DFT results

formula	symmetry	case	method	remark	result
PdS2	Pbca, #61	neutral Pd on the S site (Pd_{S}), in the sulfur-rich limit, using a cell of 24 atoms	PBE	doubtful: it includes the strain energy of another functional's geometry	formation energy 1.86 eV
ordered MgIn1.5Al0.5O4	R-3m, #166	-	MACE-MPA-0 (machine-learned potential)	-	V/N 12.3 Å3/atom
Al4Cu5Ir	C2/m, #12	(010) slab, slab thickness = 6.0 Å	PBE	-	DOS near EF (about ±0.2 eV) 0.433 states/eV per atom
ordered W0.5Mo0.5S1.5Se0.5	Pm, #6	sheet, 1-layer	PBE+D3(BJ)	-	theoretical direct gap Eg,dir 1.650 eV